Relaxed structures from a DFT study of interstitial F at the (011) twin boundary in C54 TiSi2

They can include metastable forms and reference structures, such as a clean host or a free molecule. Learned potentials proposed many of the starting structures, and made any amorphous part.

A slab (1 F, 128 Si and 64 Ti atoms), relaxed in r2SCAN with the first 40 atoms held:
193
Lattice="9.5577 5.9227 0 -9.5577 5.9227 0 0 0 36.36" pbc="T T F"
Si 0.636 0.672 14.702
Si -5.349 3.63 14.705
Si -0.57 3.63 14.705
Si 4.209 3.63 14.705
Si -4.143 6.595 14.702
Si 0.636 6.595 14.702
Si 5.415 6.595 14.702
Si -0.57 9.553 14.705
Si -2.964 2.669 15.547
Si 1.815 2.669 15.547
Si -6.527 5.633 15.548
Si -1.748 5.633 15.548
Si 3.031 5.633 15.548
Si 7.81 5.633 15.548
Si -2.964 8.592 15.547
Si 1.815 8.592 15.547
Ti -0.604 1.732 16.701
Ti -4.108 4.691 16.7
Ti 0.671 4.692 16.7
Ti 5.45 4.691 16.7
Ti -5.383 7.656 16.701
Ti -0.604 7.655 16.701
Ti 4.175 7.655 16.701
Ti 0.671 10.614 16.7
Si -2.963 2.673 17.856
Si 1.816 2.673 17.856
Si -6.526 5.635 17.856
Si -1.747 5.635 17.856
Si 3.032 5.635 17.856
Si 7.811 5.635 17.856
Si -2.963 8.596 17.856
Si 1.816 8.596 17.856
Si 0.637 0.671 18.694
Si -5.348 3.632 18.695
Si -0.569 3.632 18.695
Si 4.21 3.632 18.695
Si -4.142 6.594 18.694
Si 0.637 6.594 18.694
Si 5.416 6.594 18.694
Si -0.569 9.555 18.695
Si -0.215 3.078 6.498
Si 4.565 3.078 6.498
Si -0.215 9.001 6.498
Si 4.565 9 6.498
Si -5.432 5.34 6.905
Si -0.653 5.341 6.905
Si 4.126 5.34 6.905
Si -0.653 11.264 6.905
Ti -2.952 4.286 7.747
Ti 1.827 4.286 7.747
Ti 6.606 4.286 7.747
Ti 1.827 10.209 7.747
Ti -1.77 1.414 7.8
Ti -6.548 7.336 7.8
Ti -1.77 7.337 7.8
Ti 3.01 7.337 7.8
Si 0.666 0.413 8.733
Si -4.112 6.335 8.733
Si 0.666 6.336 8.733
Si 5.445 6.335 8.733
Si -5.334 3.397 8.818
Si -0.556 3.397 8.818
Si 4.223 3.397 8.818
Si -0.556 9.319 8.818
Si -2.968 2.44 9.727
Si 1.811 2.441 9.727
Si -6.503 5.355 9.725
Si -1.724 5.355 9.725
Si 3.055 5.355 9.725
Si 7.833 5.355 9.725
Si -2.968 8.363 9.727
Si 1.811 8.363 9.727
Ti -0.565 1.478 10.703
Ti -4.132 4.471 10.728
Ti 0.647 4.471 10.727
Ti 5.426 4.471 10.728
Ti -5.344 7.4 10.703
Ti -0.565 7.4 10.703
Ti 4.214 7.4 10.703
Ti 0.646 10.394 10.727
Si -1.753 3.527 11.686
Si 3.025 3.528 11.685
Si -7.727 6.507 11.668
Si -2.948 6.507 11.668
Si 1.83 6.507 11.668
Si 6.61 6.507 11.668
Si -1.753 9.45 11.686
Si 3.025 9.45 11.685
Si 0.621 2.518 12.718
Si -5.334 5.48 12.723
Si -0.555 5.481 12.723
Si 4.224 5.481 12.723
Si -4.158 8.441 12.718
Si 0.621 8.441 12.718
Si 5.4 8.44 12.718
Si -0.555 11.403 12.723
Ti -1.749 1.593 13.67
Ti -2.965 4.553 13.672
Ti 1.814 4.554 13.672
Ti 6.592 4.554 13.672
Ti -6.528 7.516 13.67
Ti -1.749 7.516 13.67
Ti 3.03 7.516 13.67
Ti 1.814 10.476 13.672
Ti -1.744 1.595 19.73
Ti -2.966 4.556 19.727
Ti 1.813 4.556 19.73
Ti 6.592 4.557 19.727
Ti -6.524 7.519 19.726
Ti -1.745 7.516 19.729
Ti 3.035 7.518 19.729
Ti 1.813 10.478 19.729
Si 0.624 2.528 20.685
Si -5.333 5.489 20.68
Si -0.556 5.486 20.681
Si 4.225 5.488 20.683
Si -4.156 8.449 20.683
Si 0.625 8.449 20.682
Si 5.402 8.451 20.683
Si -0.558 11.411 20.681
Si -1.759 3.541 21.726
Si 3.026 3.538 21.724
Si -7.734 6.498 21.719
Si -2.96 6.497 21.723
Si 1.825 6.5 21.723
Si 6.597 6.498 21.724
Si -1.755 9.458 21.72
Si 3.025 9.463 21.725
Ti -0.566 1.497 22.68
Ti -4.154 4.457 22.68
Ti 0.628 4.465 22.681
Ti 5.407 4.454 22.683
Ti -5.34 7.419 22.684
Ti -0.561 7.419 22.678
Ti 4.22 7.422 22.681
Ti 0.632 10.383 22.673
Si -2.961 2.422 23.64
Si 1.823 2.42 23.63
Si -6.539 5.385 23.639
Si -1.761 5.382 23.644
Si 3.027 5.383 23.636
Si 7.8 5.378 23.636
Si -2.951 8.336 23.629
Si 1.831 8.349 23.64
Si 0.628 0.456 24.662
Si -5.344 3.449 24.688
Si -0.563 3.427 24.673
Si 4.215 3.431 24.684
Si -4.158 6.386 24.681
Si 0.633 6.392 24.668
Si 5.404 6.369 24.676
Si -0.553 9.352 24.671
Ti -1.757 1.387 25.628
Ti 1.815 4.346 25.62
Ti 6.596 4.328 25.633
Ti -6.531 7.319 25.635
Ti -1.748 7.327 25.636
Ti -2.974 4.366 25.662
Ti 3.041 7.33 25.653
Ti 1.833 10.287 25.656
Si 0.661 2.318 26.635
Si -0.572 5.306 26.616
Si -4.12 8.195 26.615
Si 5.409 8.227 26.599
Si 0.665 8.263 26.636
Si -0.597 11.205 26.604
Si -5.327 5.312 26.71
Si 4.213 5.269 26.665
Si -1.704 3.269 27.47
Si -7.749 6.257 27.549
Si 1.802 6.258 27.533
Si 2.986 3.316 27.575
Si 6.559 6.244 27.571
Si -2.932 6.258 27.617
Si -1.722 9.218 27.625
Si 3.052 9.244 27.643
Ti -0.576 1.245 28.62
Ti 5.467 4.084 28.587
Ti -4.031 4.17 28.592
Ti 0.521 4.298 28.648
Ti -0.503 7.177 28.606
Ti 4.137 7.177 28.558
Ti -5.362 7.31 28.647
Ti 0.548 10.248 28.609
Si 1.734 2.309 29.446
Si 1.722 8.264 29.46
Si 7.527 5.286 29.559
Si 6.425 7.524 29.71
Si -1.701 3.415 29.821
Si -2.178 5.704 29.822
Si -7.349 5.967 29.849
Si 2.12 6.004 29.853
F -4.487 8.573 29.903

A slab (128 Si and 64 Ti atoms), relaxed in r2SCAN with the first 40 atoms held:
192
Lattice="9.5577 5.9227 0 -9.5577 5.9227 0 0 0 36.36" pbc="T T F"
Si 0.636 0.672 14.702
Si -5.349 3.63 14.705
Si -0.57 3.63 14.705
Si 4.209 3.63 14.705
Si -4.143 6.595 14.702
Si 0.636 6.595 14.702
Si 5.415 6.595 14.702
Si -0.57 9.553 14.705
Si -2.964 2.669 15.547
Si 1.815 2.669 15.547
Si -6.527 5.633 15.548
Si -1.748 5.633 15.548
Si 3.031 5.633 15.548
Si 7.81 5.633 15.548
Si -2.964 8.592 15.547
Si 1.815 8.592 15.547
Ti -0.604 1.732 16.701
Ti -4.108 4.691 16.7
Ti 0.671 4.692 16.7
Ti 5.45 4.691 16.7
Ti -5.383 7.656 16.701
Ti -0.604 7.655 16.701
Ti 4.175 7.655 16.701
Ti 0.671 10.614 16.7
Si -2.963 2.673 17.856
Si 1.816 2.673 17.856
Si -6.526 5.635 17.856
Si -1.747 5.635 17.856
Si 3.032 5.635 17.856
Si 7.811 5.635 17.856
Si -2.963 8.596 17.856
Si 1.816 8.596 17.856
Si 0.637 0.671 18.694
Si -5.348 3.632 18.695
Si -0.569 3.632 18.695
Si 4.21 3.632 18.695
Si -4.142 6.594 18.694
Si 0.637 6.594 18.694
Si 5.416 6.594 18.694
Si -0.569 9.555 18.695
Si -0.213 3.077 6.498
Si 4.565 3.078 6.498
Si -0.214 9.001 6.498
Si 4.565 9.001 6.498
Si -5.43 5.34 6.906
Si -0.651 5.34 6.906
Si 4.128 5.34 6.906
Si -0.651 11.263 6.905
Ti -2.951 4.286 7.746
Ti 1.829 4.286 7.746
Ti 6.607 4.286 7.746
Ti 1.828 10.209 7.746
Ti -1.768 1.413 7.801
Ti -6.547 7.336 7.801
Ti -1.768 7.336 7.801
Ti 3.011 7.336 7.801
Si -8.89 6.335 8.734
Si -4.111 6.335 8.734
Si 0.668 6.335 8.734
Si 5.447 6.335 8.734
Si -5.333 3.397 8.818
Si -0.554 3.397 8.818
Si 4.225 3.397 8.818
Si -0.554 9.319 8.818
Si -2.967 2.441 9.727
Si 1.812 2.441 9.727
Si -6.502 5.354 9.725
Si -1.723 5.354 9.725
Si 3.056 5.354 9.725
Si 7.834 5.354 9.725
Si -2.967 8.364 9.727
Si 1.812 8.363 9.727
Ti -0.564 1.477 10.703
Ti -4.131 4.471 10.728
Ti 0.648 4.471 10.728
Ti 5.426 4.471 10.728
Ti -5.343 7.4 10.703
Ti -0.564 7.4 10.703
Ti 4.215 7.4 10.703
Ti 0.648 10.394 10.728
Si -1.752 3.527 11.686
Si 3.026 3.527 11.686
Si -7.726 6.507 11.668
Si -2.947 6.507 11.668
Si 1.831 6.507 11.668
Si 6.61 6.507 11.668
Si -1.752 9.45 11.686
Si 3.026 9.45 11.686
Si 0.622 2.517 12.719
Si -5.333 5.48 12.723
Si -0.554 5.48 12.723
Si 4.224 5.481 12.723
Si -4.158 8.44 12.719
Si 0.621 8.44 12.718
Si 5.4 8.441 12.718
Si -0.554 11.403 12.723
Ti -1.749 1.593 13.67
Ti -2.965 4.553 13.672
Ti 1.814 4.554 13.672
Ti 6.593 4.554 13.672
Ti -6.528 7.516 13.67
Ti -1.749 7.516 13.671
Ti 3.03 7.516 13.67
Ti 1.814 10.476 13.672
Ti -1.745 1.595 19.729
Ti -2.966 4.556 19.727
Ti 1.812 4.556 19.729
Ti 6.592 4.557 19.727
Ti -6.524 7.519 19.731
Ti -1.745 7.517 19.727
Ti 3.034 7.519 19.73
Ti 1.812 10.478 19.727
Si 0.623 2.527 20.683
Si -5.333 5.487 20.681
Si -0.558 5.489 20.681
Si 4.224 5.489 20.682
Si -4.153 8.453 20.683
Si 0.622 8.45 20.683
Si 5.402 8.451 20.682
Si -0.556 11.411 20.684
Si -1.756 3.538 21.723
Si 3.022 3.543 21.725
Si -7.736 6.499 21.725
Si -2.96 6.496 21.719
Si 1.825 6.499 21.723
Si 6.601 6.5 21.724
Si -1.755 9.463 21.724
Si 3.023 9.462 21.727
Ti -0.563 1.493 22.681
Ti -4.152 4.453 22.679
Ti 0.628 4.462 22.675
Ti 5.405 4.463 22.683
Ti -5.344 7.422 22.673
Ti -0.562 7.42 22.682
Ti 4.219 7.42 22.68
Ti 0.631 10.385 22.683
Si -2.954 2.418 23.635
Si 1.819 2.425 23.634
Si -6.536 5.381 23.639
Si -1.757 5.38 23.635
Si 3.018 5.389 23.643
Si 7.799 5.377 23.637
Si -2.96 8.348 23.633
Si 1.831 8.341 23.639
Si 0.634 0.458 24.672
Si -5.339 3.429 24.684
Si -0.558 3.427 24.671
Si 4.212 3.44 24.669
Si -4.159 6.377 24.658
Si 0.645 6.379 24.665
Si 5.401 6.385 24.687
Si -0.544 9.354 24.686
Ti -1.75 1.41 25.631
Ti -2.96 4.36 25.648
Ti -6.541 7.349 25.636
Ti -1.73 7.327 25.602
Ti 1.828 10.256 25.65
Ti 1.835 4.346 25.664
Ti 6.6 4.35 25.657
Ti 3.038 7.326 25.653
Si -5.386 5.299 26.606
Si -0.556 5.298 26.591
Si -4.153 8.221 26.572
Si -0.586 11.218 26.623
Si 0.641 2.325 26.653
Si 4.225 5.31 26.712
Si 0.662 8.221 26.656
Si 5.426 8.242 26.654
Si -7.772 6.258 27.528
Si -2.969 6.312 27.467
Si 6.603 6.252 27.536
Si -1.746 3.318 27.633
Si 1.844 6.256 27.564
Si -1.669 9.19 27.58
Si 3.046 9.211 27.648
Si 3.077 3.315 27.655
Ti 5.583 4.128 28.528
Ti -5.411 7.149 28.541
Ti -0.605 1.25 28.618
Ti 0.557 4.302 28.615
Ti -4.136 4.359 28.571
Ti 0.581 10.198 28.559
Ti -0.572 7.105 28.654
Ti 4.229 7.189 28.66
Si 1.728 2.252 29.407
Si -2.959 2.384 29.535
Si 1.705 8.249 29.503
Si -1.784 4.715 29.688
Si -7.365 5.907 29.832
Si -3.1 6.69 29.767
Si 2.125 5.998 29.886
Si 6.774 6.018 29.874

A slab (128 Si and 64 Ti atoms), relaxed in r2SCAN with the first 40 atoms held:
192
Lattice="9.5577 5.9227 0 -9.5577 5.9227 0 0 0 36.36" pbc="T T F"
Si 0.636 0.672 14.702
Si -5.349 3.63 14.705
Si -0.57 3.63 14.705
Si 4.209 3.63 14.705
Si -4.143 6.595 14.702
Si 0.636 6.595 14.702
Si 5.415 6.595 14.702
Si -0.57 9.553 14.705
Si -2.964 2.669 15.547
Si 1.815 2.669 15.547
Si -6.527 5.633 15.548
Si -1.748 5.633 15.548
Si 3.031 5.633 15.548
Si 7.81 5.633 15.548
Si -2.964 8.592 15.547
Si 1.815 8.592 15.547
Ti -0.604 1.732 16.701
Ti -4.108 4.691 16.7
Ti 0.671 4.692 16.7
Ti 5.45 4.691 16.7
Ti -5.383 7.656 16.701
Ti -0.604 7.655 16.701
Ti 4.175 7.655 16.701
Ti 0.671 10.614 16.7
Si -2.963 2.673 17.856
Si 1.816 2.673 17.856
Si -6.526 5.635 17.856
Si -1.747 5.635 17.856
Si 3.032 5.635 17.856
Si 7.811 5.635 17.856
Si -2.963 8.596 17.856
Si 1.816 8.596 17.856
Si 0.637 0.671 18.694
Si -5.348 3.632 18.695
Si -0.569 3.632 18.695
Si 4.21 3.632 18.695
Si -4.142 6.594 18.694
Si 0.637 6.594 18.694
Si 5.416 6.594 18.694
Si -0.569 9.555 18.695
Si -0.214 3.078 6.498
Si 4.565 3.078 6.498
Si -0.213 9 6.498
Si 4.565 9.001 6.498
Si -5.43 5.34 6.906
Si -0.651 5.341 6.905
Si 4.128 5.34 6.906
Si -0.651 11.262 6.906
Ti -2.95 4.286 7.746
Ti 1.828 4.286 7.746
Ti 6.607 4.286 7.746
Ti 1.829 10.209 7.746
Ti -1.768 1.413 7.801
Ti -6.546 7.336 7.801
Ti -1.768 7.336 7.801
Ti 3.011 7.336 7.801
Si -8.889 6.335 8.734
Si -4.111 6.335 8.734
Si 0.668 6.335 8.734
Si 5.447 6.335 8.734
Si -5.333 3.397 8.818
Si -0.554 3.397 8.818
Si 4.225 3.397 8.818
Si -0.554 9.319 8.818
Si -2.967 2.441 9.727
Si 1.812 2.441 9.727
Si -6.502 5.354 9.725
Si -1.723 5.354 9.725
Si 3.056 5.354 9.725
Si 7.835 5.354 9.725
Si -2.967 8.364 9.727
Si 1.812 8.363 9.727
Ti -0.564 1.477 10.703
Ti -4.131 4.471 10.728
Ti 0.648 4.471 10.728
Ti 5.426 4.471 10.728
Ti -5.343 7.4 10.703
Ti -0.564 7.4 10.703
Ti 4.215 7.4 10.703
Ti 0.648 10.394 10.728
Si -1.752 3.527 11.686
Si 3.026 3.527 11.686
Si -7.726 6.507 11.668
Si -2.947 6.507 11.668
Si 1.831 6.507 11.668
Si 6.61 6.507 11.668
Si -1.752 9.45 11.686
Si 3.026 9.45 11.686
Si 0.621 2.518 12.718
Si -5.333 5.481 12.723
Si -0.554 5.48 12.723
Si 4.225 5.481 12.723
Si -4.157 8.44 12.718
Si 0.622 8.44 12.719
Si 5.4 8.44 12.719
Si -0.554 11.403 12.723
Ti -1.749 1.593 13.671
Ti -2.965 4.554 13.672
Ti 1.814 4.554 13.672
Ti 6.593 4.553 13.672
Ti -6.528 7.516 13.67
Ti -1.749 7.516 13.67
Ti 3.03 7.516 13.67
Ti 1.814 10.476 13.672
Ti -1.745 1.594 19.727
Ti -2.966 4.557 19.727
Ti 1.812 4.555 19.727
Ti 6.591 4.556 19.727
Ti -6.524 7.519 19.73
Ti -1.745 7.517 19.729
Ti 3.034 7.519 19.731
Ti 1.812 10.479 19.729
Si 0.622 2.528 20.683
Si -5.333 5.489 20.682
Si -0.556 5.488 20.684
Si 4.225 5.487 20.68
Si 0.622 8.45 20.683
Si -4.155 8.451 20.682
Si 5.405 8.453 20.683
Si -0.558 11.411 20.681
Si -1.755 3.54 21.724
Si 3.023 3.539 21.727
Si -7.733 6.499 21.723
Si -2.957 6.5 21.724
Si 1.822 6.499 21.725
Si 6.598 6.496 21.719
Si -1.756 9.461 21.723
Si 3.022 9.466 21.726
Ti -0.563 1.497 22.682
Ti -4.153 4.463 22.683
Ti 0.631 4.462 22.683
Ti 5.406 4.453 22.679
Ti -5.339 7.42 22.68
Ti -0.563 7.416 22.681
Ti 4.214 7.422 22.673
Ti 0.628 10.385 22.675
Si -2.96 2.426 23.633
Si 1.83 2.418 23.639
Si -6.54 5.389 23.644
Si -1.759 5.377 23.637
Si 3.022 5.38 23.639
Si 7.801 5.38 23.635
Si -2.955 8.341 23.636
Si 1.818 8.347 23.634
Si 0.644 0.456 24.665
Si -5.346 3.44 24.669
Si -0.544 3.432 24.686
Si 4.219 3.428 24.684
Si -4.157 6.385 24.686
Si 0.634 6.38 24.672
Si 5.399 6.378 24.658
Si -0.558 9.35 24.671
Ti -1.73 1.404 25.602
Ti 1.827 4.333 25.649
Ti 6.598 4.36 25.649
Ti -1.75 7.332 25.63
Ti 3.017 7.349 25.635
Ti -2.958 4.35 25.657
Ti -6.52 7.327 25.653
Ti 1.834 10.269 25.663
Si -0.587 5.294 26.623
Si 4.172 5.299 26.606
Si 5.404 8.222 26.574
Si -0.556 11.221 26.591
Si 0.661 2.298 26.657
Si -5.333 5.311 26.712
Si -4.132 8.242 26.654
Si 0.641 8.248 26.652
Si -2.955 6.252 27.536
Si 1.785 6.257 27.528
Si 6.588 6.313 27.467
Si -1.671 3.266 27.582
Si 3.045 3.288 27.65
Si -7.713 6.256 27.564
Si -1.746 9.241 27.633
Si 3.077 9.237 27.654
Ti -3.977 4.131 28.528
Ti 4.147 7.149 28.542
Ti 0.579 4.276 28.56
Ti 5.422 4.358 28.57
Ti -0.605 7.173 28.618
Ti 0.558 10.223 28.615
Ti -0.573 1.179 28.655
Ti -5.329 7.189 28.66
Si 1.73 8.174 29.407
Si 1.704 2.326 29.504
Si -2.958 8.306 29.535
Si -1.784 10.631 29.692
Si 2.195 5.905 29.831
Si 6.459 6.685 29.768
Si -7.431 5.998 29.886
Si -2.776 6.016 29.873
